PBEsol predicts that BaCuSb in P-6m2 (remark: without LO-TO splitting) has a highest-frequency Γ mode without LO–TO splitting of 178 cm⁻¹. PET-OMAD-S (machine-learned potential) predicts that ZrAuAg2 in I-4m2 has an elastic stiffness c44 of 71.45 GPa, a Hill-averaged Poisson ratio of 0.386, a polycrystalline P-wave velocity of 3.811 km s⁻¹, an aggregate shear-wave velocity V_S of 1.640 km s⁻¹ and an elastic Debye temperature θ_D of 211.4 K.